First-principles data

* In₃Rh₄Ti (#139): r2SCAN meta-GGA average volume per atom 16.0 Å3/atom
* Fe6PbSi (P4/mmm): r2SCAN meta-GGA density 9.02 g/cm3, formation energy with respect to competing phases 247 meV per atom, cohesion energy 4.31 eV atom⁻¹, DOS at EF 0.46 per eV per atom
* Sm3Cu4Sn4 (Immm), (001) surface: r2SCAN meta-GGA surface energy 1.27 J m⁻²
* C₄H₄O₃N₂ (#19): r2SCAN+rVV10 density 1.75 g/cm3, formation energy with respect to competing phases 154 meV per atom, cohesion energy 5.03 eV atom⁻¹
* LiAlTe2 (I-42d): HSE06 hybrid DFT calculated VBM–CBM gap 3.13 eV
* Mn₃Pd₇ (510) surface (#12): r2SCAN meta-GGA r2SCAN E_ads(H₂S, molecular) -0.53 eV
* As₂S₂Se (#166): HSE06 hybrid DFT calculated minimum direct band gap 1.35 eV
* Ag₈Ga₇InMg₁₆Te₃₂ (110) surface (#121): r2SCAN meta-GGA surface energy 0.33 J m⁻²
* octasulfur monoxide (#29): r2SCAN+rVV10 B0 11 GPa
* Ga₈Sn (#139): GGA-PBEsol formation energy per atom 0.04 eV atom⁻¹
* Sr7PbBi2O2 (I4/mmm), no spin: r2SCAN+rVV10 density 5.96 g/cm3, cohesion energy 4.01 eV atom⁻¹
* Zn2ScSbO6 (R3): r2SCAN meta-GGA B0 189 GPa